DFT results

crystal  symmetry  method  remark  incompressibility [GPa]
CrTiNa2S4  P2/m  PBEsol  doubtful  62
Sc4PdPt3Zn2  Cm  PBEsol  -  133
KAuS  Cmcm  r²SCAN  -  19
InKLi2Cl6  R-3  PBEsol  -  16
GaAgMg6  I4/mmm  SevenNet-0 (machine-learned potential)  -  42
SnHgAgCuS4  I-4  PBEsol  -  68
Mg2GeTe4  I-42m  PBEsol  -  22
Cu2YGeSi  I4mm  PBEsol  -  121